First-principles data

Task: estimate the PBEsol+D3 result for AuSnSb (F-43m).
Answer: DOS within ~0.2 eV of EF 0.347 states/eV per atom, average band velocity magnitude at EF 6.580 10⁵ m/s, isotropic shear modulus μ (Hill approximation) 14.34 GPa, E_Hill 40.71 GPa, second-order elastic constant C11 122.4 GPa and second-order elastic constant C12 65.41 GPa

Task: estimate the LDA result for PtMn (R-3m) (remark: not the ground state; doubtful).
Answer: DOS within ~0.2 eV of EF 1.261 states/eV per atom and average band velocity magnitude at EF 3.327 10⁵ m/s

Task: estimate the LDA result for ZrTiC (C2/m).
Answer: DOS within ~0.2 eV of EF 0.642 states/eV per atom

Task: estimate the WC result for Zr2TiNi (P4mm).
Answer: DOS within ~0.2 eV of EF 0.974 states/eV per atom and average band velocity magnitude at EF 2.535 10⁵ m/s

Q: What does PBEsol+SOC give for CrB-type YSi (Cmcm) (+3% biaxial strain in the (100) plane)?
A: The DOS within ~0.2 eV of EF is 0.611 states/eV per atom and the average band velocity magnitude at EF is 3.959 10⁵ m/s.

Q: What does HSE06 give for Ta2Nb2CN (P3m1) (+2% biaxial (11-20) strain at constant perpendicular cell length)?
A: The DOS within ~0.2 eV of EF is 0.326 states/eV per atom, the strain energy Es is 20.98 meV atom⁻¹ and the average in-plane normal stress (+ tensile, − compressive) is 11.75 GPa.

Q: What does GGA-PBEsol give for SrMgCu2Zn2 (P-3m1)?
A: The DOS within ~0.2 eV of EF is 0.445 states/eV per atom, the intraband plasma frequency ωp (isotropic average) is 5.916 eV, the bare in-plane plasma frequency ωp,ab is 6.763 eV, the ωp ∥ c is 3.678 eV, the ρ0λ averaged over transport directions is 11.75 10⁻¹⁶ Ω m² and the resistivity–mean free path product in the basal plane is 9.302 10⁻¹⁶ Ω m².

Task: estimate the r²SCAN result for HfInSe (P4/nmm).
Answer: DOS within ~0.2 eV of EF 0.367 states/eV per atom, intraband plasma frequency ωp (isotropic average) 4.590 eV, bare in-plane plasma frequency ωp,ab 5.507 eV, ωp ∥ c 1.593 eV, ρ0λ averaged over transport directions 18.08 10⁻¹⁶ Ω m² and resistivity–mean free path product in the basal plane 13.29 10⁻¹⁶ Ω m²

Q: What does r²SCAN give for KCu4S3 (P4/mmm) (remark: doubtful: the average over energy may be far from the value at the Fermi level itself, and can even change the other way)?
A: The DOS within ~0.2 eV of EF is 0.488 states/eV per atom.

Q: What does GGA-PBEsol give for Mg3IrGa3Ge2 (P-62m) (remark: doubtful)?
A: The DOS within ~0.2 eV of EF is 0.359 states/eV per atom.

Q: What does optB86b-vdW give for RuPt (R-3m)?
A: The DOS within ~0.2 eV of EF is 0.966 states/eV per atom and the average band velocity magnitude at EF is 5.308 10⁵ m/s.

Task: estimate the N12 result for Hf3Si (I4/mmm).
Answer: DOS within ~0.2 eV of EF 0.728 states/eV per atom and average band velocity magnitude at EF 3.590 10⁵ m/s

Q: What does GGA-PBEsol give for LiSi2As3 (Imm2) (at the lattice parameters of LiSi2P3)?
A: The DOS within ~0.2 eV of EF is 0.068 states/eV per atom.

Task: estimate the GGA-PBEsol result for PbSn (P-6m2).
Answer: DOS within ~0.2 eV of EF 0.206 states/eV per atom and average band velocity magnitude at EF 4.271 10⁵ m/s

Task: estimate the LDA result for Co4PtNi (P6/mmm) (at 3 GPa).
Answer: DOS within ~0.2 eV of EF 1.199 states/eV per atom, spin polarisation of the electronic states near the Fermi level -76.92 % and largest on-site spin moment 1.701 μ_B

Q: What does r²SCAN give for GaAl2N2P (P3m1) (-2.25% uniaxial deformation along [11-20], cell otherwise fixed)?
A: The DOS within ~0.2 eV of EF is 0.070 states/eV per atom, the ρ0λ averaged over transport directions is 88.76 10⁻¹⁶ Ω m², the strain energy Es is 5.286 meV atom⁻¹ and the uniaxial normal stress (compression negative) is -5.569 GPa.

Q: What does HISS give for NbTi3N4 (Pmmm)?
A: The DOS within ~0.2 eV of EF is 0.323 states/eV per atom.

Q: What does GGA-PBEsol give for HfTiN2 (P-3m1)?
A: The DOS within ~0.2 eV of EF is 0.322 states/eV per atom, the isotropic shear modulus μ (Hill approximation) is 155.4 GPa, the E_Hill is 393.3 GPa, the second-order elastic constant C11 is 543.4 GPa, the second-order elastic constant C12 is 152.4 GPa and the second-order elastic constant C13 is 129.5 GPa.

Task: estimate the TM result for Hf2ZrTaSi2 (Fmm2).
Answer: DOS within ~0.2 eV of EF 0.413 states/eV per atom

Task: estimate the LDA+SOC result for BaSrAu2 (P4/mmm).
Answer: DOS within ~0.2 eV of EF 0.789 states/eV per atom

Task: estimate the r2SCAN+rVV10 result for MoPtSe4 (P-6m2).
Answer: DOS within ~0.2 eV of EF 0.518 states/eV per atom

Task: estimate the LDA result for Hf3Si2 (P4/mbm) (+1% biaxial (001) strain at constant perpendicular cell length).
Answer: DOS within ~0.2 eV of EF 0.743 states/eV per atom

Task: estimate the r²SCAN result for beta-NiMn.
Answer: DOS within ~0.2 eV of EF 0.519 states/eV per atom, average band velocity magnitude at EF 4.692 10⁵ m/s, spin polarisation of the electronic states near the Fermi level -40.84 % and largest on-site spin moment 3.857 μ_B

Q: What does LDA give for PdNiO2 (R-3m)?
A: The DOS within ~0.2 eV of EF is 0.608 states/eV per atom and the average band velocity magnitude at EF is 3.156 10⁵ m/s.